[DFT-LDA] chalcopyrite ZnSiAs2: volume = 21.2 Å³/atom
[HSEsol] tetragonal Mg2Ru2P (No. 127): density of states within about 0.2 eV of the Fermi level = 0.226 states/eV per atom
[DFT (PBEsol)] monoclinic Mg3CdZn2S6 (No. 8), substitutional Na impurity at the Mg site (NaMg) (site 1 of 3), 1 in 9: substitution energy = 2.64 eV
[r2SCAN meta-GGA] rhombohedral HfZr2MoC4 (11-20) surface (No. 160), 8.1 Å film: density of states within about 0.2 eV of the Fermi level = 0.285 states/eV per atom